DFT results

Crystal & Symmetry & System & experiment & Theory & Remark & Result \\
\hline
CsRbTlSb (cesium rubidium thallium antimonide) & Imm2 & (010)-oriented surface, 12.4 Å thick film & - & HSE & - & ionization potential (IP) 2.03 eV \\
intermetallic SrZn & - & (001) slab, around 12 Å in thickness & - & r²SCAN & - & calculated band gap 0.00 eV \\
intermetallic Mn$_{3}$Co & - & (0001) slab, around 8 angstroms thick, outermost cobalt swapped out for nickel & - & v2-sregTM & - & DOS within ~0.2 eV of E$_{F}$ 1.066 states/eV per atom \\
RbAgI$_{2}$ (rubidium silver iodide) & I$\bar{4}$m2 & neutral Ag vacancy defect, 36 atoms per supercell & - & r²SCAN & - & average outward breathing displacement of the defect's nearest neighbours 0.086 Å; greatest distance moved by any host atom 0.169 Å \\
Pd4Cd4Bi & C2/m & - & - & r²SCAN & - & average volume per atom 18.4 Å3/atom \\
β-diniobium carbide & - & (11$\bar{2}$0)-oriented surface, 5.4 Å thick film & bulk NbC0.5 (alloy, orthorhombic): band gap 0 eV (a metal, no gap) & r²SCAN+SOC & - & calculated band gap 0.00 eV \\
intermetallic Ag$_{8}$Cu & P$\bar{3}$m1 & neutral antisite Cu on the Ag sublattice (site 4 of 4), 36 atoms per supercell & - & r²SCAN & - & DOS within ~0.4 eV of E$_{F}$ 0.255 states/eV per atom \\
Ti2Ta2Ge3Si5 & C2 & In substituting for Si (next to 4 Ge, 5 Si, 3 Ta and 2 Ti), 1 in 10 & - & MS1 & doubtful: it includes the strain energy of another functional's geometry & substitutional energy 0.95 eV \\
intermetallic Sc$_{3}$Ir$_{2}$Sn & P4/mmm & (101)-oriented surface, 9.0 Å thick film & - & r²SCAN & - & workfunction 3.52 eV \\
intermetallic MoPd$_{9}$Ag$_{2}$ & P4/mmm & substitutional Pt on the Pd site (site 1 of 4), sublattice concentration 1/18 & - & HSE & - & DOS within ~0.4 eV of E$_{F}$ 0.619 states/eV per atom \\
intermetallic NbAgIn$_{2}$ & P4/mmm & substitutional Li on the Ag site, sublattice concentration 1/8 & - & r²SCAN & - & substitutional energy -0.43 eV \\
rhombohedral Sb & R-3m & - & - & MS-B86bl & doubtful: the k-mesh, or the interpolation on it, may be too coarse & DOS within ~0.4 eV of E$_{F}$ 0.161 states/eV per atom \\
Hf3Zr2S6Se4 & P3m1 & Sc substituting for Zr (next to 6 S), 1 in 6 & - & MACE-MPA-0+D3(BJ) (machine-learned potential) & - & substitutional energy 0.22 eV \\
TaNbN (tantalum niobium nitride) & P2$_{1}$/m & (010)-oriented surface, 9.3 Å thick film & - & HSE & doubtful: it includes the strain energy of another functional's geometry & surface energy per unit area 2.88 J/m² \\
intermetallic Fe$_{2}$CoPd$_{3}$ & P4/mmm & - & - & PET-OMat-S (machine-learned potential) & - & G$_{Hill}$ 75.01 GPa; E$_{VRH}$ 191.6 GPa; elastic stiffness c11 278.2 GPa; elastic stiffness c12 39.88 GPa; elastic stiffness c13 108.4 GPa; elastic stiffness c33 219.6 GPa \\
rubidium copper trichloride & C2/c & neutral Rb vacancy defect, 40 atoms per supercell & - & HSE & doubtful: the moment doesn't fit the electron count, so bands are partly filled on this k-mesh & calculated maximum bandgap in the neighbourhood of the Fermi energy 0.958 eV; calculated energy of the lowest unoccupied state relative to the highest occupied state 0.000 eV; net spin magnetic moment per cell 7.456 μB; maximum spin magnetic moment on a single atom 0.692 μB \\
RhSi$_{3}$As$_{2}$ & P1 & - & - & GW (G₀W₀@r²SCAN) & doubtful: the k-points may have missed a band edge, or a crossing of bands & calculated maximum bandgap in the neighbourhood of the Fermi energy 1.046 eV; calculated energy of the lowest unoccupied state relative to the highest occupied state 1.046 eV \\
intermetallic BaPd$_{2}$Au & R$\bar{3}$m & (10$\bar{1}$0)-oriented surface, 5.3 Å thick film & - & optB88-vdW & doubtful & workfunction 3.62 eV \\
intermetallic Ta$_{2}$PtPd$_{4}$ & C2/m & (100)-oriented surface, 13.3 Å thick film & - & HSE & - & DOS within ~0.2 eV of E$_{F}$ 0.405 states/eV per atom \\
HgC4N2H4Br2 & C2/m & neutral H vacancy, 26-atom cell & - & GW (G₀W₀@r²SCAN) & - & calculated maximum bandgap in the neighbourhood of the Fermi energy 3.402 eV; calculated energy of the lowest unoccupied state relative to the highest occupied state 3.402 eV \\
HfZrCTe & P-3m1 & - & - & GGA-PBEsol & without LO-TO splitting & top zone-centre optical mode 543 1/cm \\
Ca$_{8}$Sb$_{5}$Te & I$\bar{4}$ & substitutional As on the Sb site (site 1 of 2), sublattice concentration 1/10 & - & BEEF-vdW & - & DOS within ~0.4 eV of E$_{F}$ 0.487 states/eV per atom \\
MnFeGa & I4mm & neutral Ga vacancy, 27-atom cell & - & GGA-PBEsol & doubtful & average outward breathing displacement of the defect's nearest neighbours -0.032 Å; greatest distance moved by any host atom 0.116 Å \\
GdSI & Pmmn & two-dimensional structure, 1L nanosheet & - & HSE06+D3(BJ) & - & electron affinity (EA) 3.77 eV \\
aluminum arsenate & Cmmm & substitutional Cl on the O site (next to 2 Al and 1 As), sublattice concentration 1/32 & - & SevenNet-0 (machine-learned potential) & - & substitutional energy 4.34 eV \\
AuCu$_{2}$GaTe$_{4}$ (gold copper gallium telluride) & I$\bar{4}$2m & neutral Ga self-interstitial, 32 atoms per supercell & - & r²SCAN & - & greatest distance moved by any host atom 0.240 Å \\
Sr4Pb4S4Te3Se & R3m & - & - & LC-ωPBE & doubtful: it includes the strain energy of another functional's geometry & alloy formation enthalpy from the R3m parent compounds SrPbSSe and SrPbSTe 9.398 meV atom⁻¹ \\
CaC12 & P6/mmm & - & CaC12 (simple cubic): band gap 0 eV (a metal, no gap) & HSE12s & - & calculated band gap 0.00 eV \\
KScRu2O6 & Imm2 & (100) surface, 5.6 Å film & - & GGA-PBEsol & doubtful & surface energy per unit area 0.81 J/m² \\
Ba2AuSi & R3m & (11-20) surface, 6.7 Å film & - & GGA-PBEsol & - & DOS within ~0.2 eV of E$_{F}$ 0.675 states/eV per atom \\
Nb$_{2}$MoSiGe & Pmc2$_{1}$ & - & - & HSE & - & DOS within ~0.4 eV of E$_{F}$ 0.471 states/eV per atom; alloy formation enthalpy from the P4/mbm parent compounds Nb$_{2}$MoSi$_{2}$ and Nb$_{2}$MoGe$_{2}$ 0.932 meV atom⁻¹ \\
YScInN$_{3}$ (yttrium scandium indium nitride) & P4/nmm & (100)-oriented surface, 8.3 Å thick film & - & HSE & - & calculated minimum direct band gap 0.584 eV \\